Calculations on Bi2Sb2Te2S in R-3m with r2SCAN+D4 yield a formation energy per atom of -0.22 eV atom⁻¹.
Calculations on PdAl in P213 with DFT-PBEsol yield an ω_log of 20.7 meV and a λ⟨ω²⟩ of 139 meV².
With DFT-r2SCAN, we obtain for UCoC2 in Amm2 (no spin) a cell volume per atom of 11.7 Å^3/atom.
With DFT-r2SCAN, we obtain for antiperovskite FeNi3N a magnetic moment per atom of 0.86 μ_B/atom. Experimentally, (Fe0.25Ni0.75)4N (alloy, γ' perovskite-type, Pm-3m) has a saturation moment per atom of 0.678 μB (powder, 80 K, vibrating sample magnetometer).
Calculations on Cs2TlH2 in P4/nmm with DFT-r2SCAN yield a mass per unit volume of 4.88 g cm⁻³, an energy relative to competing phases of 78 meV per atom, an E_coh of 1.77 eV atom⁻¹ and a DOS(EF) of 0.35 per eV per atom.
Calculations on LaPd2Ga3 in P6/mmm with r2SCAN+rVV10, from the Fermi surface yield an average plasma frequency of 5.60 eV.
With DFT-r2SCAN, we obtain for RbCo2P2 in I4/mmm a resistivity ρ at 300 K of 18.3 μΩ cm.
Calculations on Th3Pt3Sb4 in I-43d with DFT-r2SCAN yield a mass per unit volume of 11.99 g cm⁻³, an energy relative to competing phases of -219 meV per atom and an E_coh of 5.78 eV atom⁻¹.
With DFT-r2SCAN, we obtain for CdTc2O7S in P3m1 a magnetic moment per atom of 0.00 μ_B/atom.
With r2SCAN, averaged at 300 K, we obtain for SrZn2O3 in Immm an average effective mass of holes of 1.18 m_0.
With r2SCAN+rVV10, we obtain for KLiNb2O6 in P4mm a mass per unit volume of 4.28 g cm⁻³ and an E_coh of 6.10 eV atom⁻¹.
Calculations on CsRbGeF4 in Pnma with r2SCAN+rVV10 yield a cell volume per atom of 20.6 Å^3/atom.
With DFT-r2SCAN, we obtain for B3AsSe6 in R-3 a formation energy per atom of -0.13 eV atom⁻¹.
Calculations on LiVMoO6 in R3 with at 0 K, r2SCAN+rVV10 yield a largest linear electro-optic coefficient at constant strain of 26.65 pm/V, a n³r^S in the optimum orientation of 333.2 pm/V and a maximum ratio of clamped n³r to the dielectric constant in the field direction of 19.81 pm/V.
Calculations on LuCuTe2 in P2/m with r2SCAN+rVV10 yield a computed Eg of 0.38 eV.
Calculations on Nb3ReRu2 in P-3m1 with isotropic Eliashberg theory in PBEsol yield an isotropic Eliashberg Tc of 24.0 K.